Crystal  Symmetry  Method  Remark  ΔH_f [eV atom⁻¹]
MgAlFe2Ni4C2  No. 139  rev-vdW-DF2  doubtful: it includes the strain energy of another functional's geometry  -0.2
Sc2GeS  No. 166  DFT-r2SCAN  -  -1.5